{"compound": "AlN", "system": "Zr–Ge complex (ZrAl–GeAl), Q = -1, S = 1/2, point group ~Cs", "method": "DD-PBE0 on HSE06 geometries", "net spin magnetization summed over all Al sites [electrons]": 0.15, "net spin magnetization summed over all Ge sites [electrons]": 0.13, "net spin magnetization summed over all N sites [electrons]": 0.25, "net spin magnetization summed over all Zr sites [electrons]": 0.47}
{"compound": "adsorbed I on Si-precovered (13.4 nm⁻²) Ni-terminated δ-Ni₂Si(100) (cell axes ordered b < a < c)", "system": "lateral cell area: 1.05 nm²", "method": "r²SCAN+rVV10//rev-vdW-DF2", "remark": "the same calculation in rev-vdW-DF2 missed its lab check on clean surfaces; the surface itself rearranges", "binding energy to the surface (negative if bound) [eV]": -3.07, "shift in adsorption energy vs. the clean surface (positive if weaker) [eV]": 0.17}
{"compound": "TaS₃", "space_group": "C2/m", "system": "relaxed using the r2SCAN functional, b the shortest axis and a the longest", "method": "r²SCAN + SOC + Boltzmann transport with a constant mean free path", "remark": "the same calculation in r2SCAN missed its lab check; without dispersion, so weakly bound layers or chains may lie too far apart; the mean Hall coefficient's sign depends on the scattering that is assumed; may not be converged; so anisotropic that a polycrystal's value can lie far from the mean; numerically unsure, as it hardly conducts in one direction", "orientationally averaged weak-field ordinary Hall coefficient at 295 K [×10⁻¹⁰ m³/C]": 6.05}
{"compound": "vapor-phase ligand metathesis of YCl₃ with Al(C₂H₅)₃ giving Y(C₂H₅)Cl₂ and Al(C₂H₅)₂Cl", "method": "collision-limit rate theory on ωB97M-V//ωB97X-D3(BJ)", "remark": "not checked against measurements; no saddle was found, and the real rate may be far lower; the pair may be trapped as a complex", "log10 k_∞ at 100 °C (upper limit, k_∞ in cm³ molecule⁻¹ s⁻¹)": -15.6, "log10 k_∞ at 200 °C (upper limit, k_∞ in cm³ molecule⁻¹ s⁻¹)": -14.1, "log10 k_∞ at 300 °C (upper limit, k_∞ in cm³ molecule⁻¹ s⁻¹)": -13.1, "log10 k_∞ at 400 °C (upper limit, k_∞ in cm³ molecule⁻¹ s⁻¹)": -12.4}
{"compound": "rutile TiO2", "space_group": "P42/mnm", "system": "W on Ti's site, net spin 0 μB at charge +2 and 1 μB at charge +1", "method": "HSE06 + one-dimensional multiphonon theory", "remark": "depends on the cell's size; from an extrapolated curve; other routes probably dominate; such values missed their lab check badly, and real capture can be far faster", "direct non-radiative multiphonon capture cross-section for electrons at 300 K, defect initially in charge state +2 [cm²]": 1e-15, "direct non-radiative multiphonon capture cross-section for electrons at 150 K, defect initially in charge state +2 [cm²]": 3.4e-16, "direct non-radiative multiphonon capture cross-section for electrons at 450 K, defect initially in charge state +2 [cm²]": 1.7e-15, "electron capture coefficient C_n at 300 K by direct multiphonon capture, initial charge state +2 [cm³/s]": 1.3e-08, "activation energy of the electron capture cross-section near 300 K, charge state +2 [eV]": 0.04}
{"compound": "freestanding (101)-oriented nonpolar Pbcn Hf₀.₅Zr₀.₅O₂ thin film with a thickness of 8 cation layers", "system": "indexed with a = 4.9 Å, b = 5.7 Å, c = 5.2 Å, alternating Hf/Zr layers, coverage of 2 H₂O per 41 Å² surface cell on each side", "method": "r²SCAN+rVV10", "remark": "not checked against measurements; it may have no barrier to the lower form; sensitive to the arrangement of H; only metastable", "unsigned vacuum potential jump ΔV_vac between opposite faces [eV]": 0.12}
{"compound": "the gas-phase dissociation BMe2Ph → BMePh + CH3", "method": "PBE0-D3(BJ)//ωB97X-D3(BJ)", "remark": "not checked against measurements", "BDE at 0 K [eV]": 4.29}
{"compound": "tetragonal GeO₂", "system": "vanadium-for-Ge substitution, M_tot = 1 μ_B at q = 0, M_tot = 2 μ_B at q = -1", "method": "r2SCAN", "remark": "such energies were too low in their lab check", "vertical optical transition energy for electron ionization at q = -1 [eV]": 1.11, "E_em for hole capture at q = -1 (vertical, if radiative) [eV]": 1.39}
{"compound": "interstitial H atom in the vicinity of the a-HfO₂/a-SiO₂ interface", "system": "4.0 Å from interface 1 in a-HfO₂, bonded to 1 O for q = +2 and to 3 Hf for q = -1", "method": "TASK", "remark": "one site in one model; one charge is only metastable; the glass itself may hold the carrier; not converged with the cell's size; the same calculation in HSE06 missed its lab check", "thermodynamic charge-state transition energy (+2/+1) measured from the valence band top of amorphous HfO₂ [eV]": -0.70}
{"compound": "interstitial O atom near the interface of Al₂O₃ with Al₀.₂₅Ga₀.₇₅N(0001)", "system": "0.9 Å into the amorphous Al2O3 from interface 1, the Ga face, (0001), of Al0.25Ga0.75N against Al2O3, bonded to 3 Al at charge +1, bonded to 3 Al at charge -2", "method": "HSE06", "remark": "one site in one model; the defect moves or rebonds away from this site; its depth differs with its charge; this method missed its lab check", "14N isotropic hyperfine interaction at the main spin-bearing atom, charge state +1 [MHz]": 15.9}
{"compound": "zircon (ZrSiO₄)", "system": "vacancy–La complex (VO–LaZr), charge 0, spin 1/2, about Cs symmetry, nucleus: Zr with 8 O at 2.10 to 2.28 Å, 3.64 Å from the atom with the most spin", "method": "r²SCAN on HSE06 geometries", "remark": "this charge is never the stable one", "quadrupolar coupling constant of ⁹¹Zr [MHz]": 24.3, "spin density integrated over the atom's Voronoi cell [electrons]": 0.011}
{"compound": "MeCpH adsorbed on Si-terminated ZrSi2(021) (axes c < a < b)", "system": "MeCpH: 1-methylcyclopentadiene", "method": "RPBE//rev-vdW-DF2", "remark": "the same calculation in rev-vdW-DF2 missed its lab check", "binding energy to the surface (negative if bound) [eV]": -0.06, "E_form using CH₄ gas and H₂ gas as references [eV]": 7.07}